Calculated properties

Compound; System; Functional; Remark; Result
Si3≡Si• dangling bond near the Al₂O₃/Si(001) interface; 0.5 Å into the Si from interface 2, the lower (001) face of Si against Al2O3, total charge 0, reaction: Si• + HF → Si-F + H; LC-ωPBE; "one path at one site in one model; the released atom ends up bonded, not free; an end point may not be fully relaxed; the path dips below its start; not checked against measurements"; energy of the initial state with respect to the neutral dangling bond plus free HF -0.24 eV
Si3≡Si• dangling bond near the HfSiO₄/Si(001) interface; 0.6 Å into the Si from interface 1, the upper (001) face of Si against HfSiO4, total charge 0, reaction: Si• + HF → Si-F + H; HISS; "one path at one site in one model; the released atom ends up bonded, not free; not checked against measurements"; "energy of the initial state with respect to the neutral dangling bond plus free HF -0.35 eV; relative energy of the final state (zero: separated neutral dangling bond and HF gas molecule) 0.41 eV; reaction energy from isolated reactants to isolated products 0.36 eV"
N3≡Ga• dangling bond near the SiO₂/Al₀.₂₅Ga₀.₇₅N polar-face interfaces; 0.6 Å into the Al0.25Ga0.75N from interface 1, the metal face, (0001), of Al0.25Ga0.75N against SiO2, total charge 0, reaction: Ga• + HF → Ga-F + H; r2SCAN meta-GGA; "one path at one site in one model; the released atom ends up bonded, not free; an end point may not be fully relaxed; not checked against measurements"; "energy of the initial state with respect to the neutral dangling bond plus free HF -0.63 eV; reaction energy from isolated reactants to isolated products -0.33 eV"
Ge3≡Ge• dangling bond near the GeO₂/Ge(001) interface; 1.5 Å into the Ge from interface 2, total charge 0, reaction: Ge• + HF → Ge-F + H; r2SCAN meta-GGA; "one path at one site in one model; the released atom ends up bonded, not free; the reactants have a lower arrangement; not checked against measurements"; energy of the initial state with respect to the neutral dangling bond plus free HF -0.10 eV
N3≡Si• dangling bond near the Si₃N₄/GaN polar-face interfaces; 1.0 Å into the amorphous Si3N4 from interface 2, the N face, (000-1), of GaN against Si3N4, total charge 0, reaction: Si• + HF → Si-F + H; HISS; "one path at one site in one model; the released atom ends up bonded, not free; not checked against measurements"; "energy of the initial state with respect to the neutral dangling bond plus free HF -0.18 eV; apparent activation energy relative to the separated neutral dangling bond and gas-phase HF 0.09 eV; reaction energy from isolated reactants to isolated products -0.83 eV"
arsenic dangling bond with two Ga back-bond neighbors near the interface between Al₂O₃ and As-terminated GaAs(001); 0.7 Å into the GaAs from interface 1, the upper As-terminated (001) face of GaAs against Al2O3, total charge 0, reaction: among the atoms of As• + HF, a step that breaks As-As, O-Al and F-H and forms As-H, As-As and Al-F; RPBE; "one path at one site in one model; may include a change elsewhere in the stack; the start was held apart, and is no minimum; not checked against measurements"; energy of the initial state with respect to the neutral dangling bond plus free HF 0.31 eV
dangling bond on a germanium atom with two Ge and one O nearest neighbors, in the vicinity of the Al₂O₃/Ge(001) interface; 0.3 Å into the Ge from interface 2, the lower (001) face of Ge against Al2O3, total charge 0, reaction: Ge• + HF → Ge-F + H; r2SCAN+rVV10; "one path at one site in one model; the released atom ends up bonded, not free; the start was held apart, and is no minimum; not checked against measurements"; energy of the initial state with respect to the neutral dangling bond plus free HF -0.19 eV
an In dangling bond (backed by two As and one O) near the interface of HfO2 on In-terminated InAs(001); 0.3 Å into the InAs from interface 1, the upper cation-terminated (001) face of InAs against HfO2, total charge 0, reaction: In• + HF → In-F + H; r2SCAN meta-GGA; "one path at one site in one model; the released atom ends up bonded, not free; not checked against measurements"; "energy of the initial state with respect to the neutral dangling bond plus free HF -0.18 eV; apparent activation energy relative to the separated neutral dangling bond and gas-phase HF 0.22 eV; relative energy of the final state (zero: separated neutral dangling bond and HF gas molecule) -0.58 eV; reaction energy from isolated reactants to isolated products 0.79 eV"
near-interface trivalent silicon (two N back bonds, one O back bond), Si₄O₅N₂ on Si(001); 1.9 Å into the amorphous Si4O5N2 from interface 1, total charge 0, reaction: Si• + HF → Si-F + H; r2SCAN meta-GGA; "one path at one site in one model; the bonds that change differ from those named; the released atom ends up bonded, not free; may include a change elsewhere in the stack; not checked against measurements"; "energy of the initial state with respect to the neutral dangling bond plus free HF -0.38 eV; apparent activation energy relative to the separated neutral dangling bond and gas-phase HF 0.60 eV; reaction energy from isolated reactants to isolated products -0.83 eV"
unsaturated bond on a Si atom bonded to three O atoms, close to the interface of SiO₂ on Si₀.₅Ge₀.₅(001) strained to match Si; 3.6 Å into the amorphous SiO2 from interface 2, total charge 0, reaction: Si• + HF → Si-F + H; r2SCAN meta-GGA; "one path at one site in one model; the released atom ends up bonded, not free; not checked against measurements"; "energy of the initial state with respect to the neutral dangling bond plus free HF -0.45 eV; reaction energy from isolated reactants to isolated products -1.05 eV"
Si dangling bond (backed by two O and one Ge) near the interface of SiO2 on Ge(001); 1.1 Å into the amorphous SiO2 from interface 2, total charge 0, reaction: Si• + HF → Si-F + H; LC-ωPBE; "one path at one site in one model; the released atom ends up bonded, not free; not checked against measurements"; "energy of the initial state with respect to the neutral dangling bond plus free HF -0.13 eV; apparent activation energy relative to the separated neutral dangling bond and gas-phase HF 0.28 eV; reaction energy from isolated reactants to isolated products -0.69 eV"
Si dangling bond bonded to two Si atoms and one O atom near the SiO₂/strained Si₀.₇₅Ge₀.₂₅(001) interface, Si₀.₇₅Ge₀.₂₅ at the in-plane lattice constant of Si; 0.7 Å into the Si0.75Ge0.25 from interface 2, total charge 0, reaction: Si• + HF → Si-F + H; r2SCAN meta-GGA; "one path at one site in one model; the released atom ends up bonded, not free; not checked against measurements"; "energy of the initial state with respect to the neutral dangling bond plus free HF 0.27 eV; apparent activation energy relative to the separated neutral dangling bond and gas-phase HF 1.04 eV; relative energy of the final state (zero: separated neutral dangling bond and HF gas molecule) -0.65 eV; reaction energy from isolated reactants to isolated products 0.17 eV"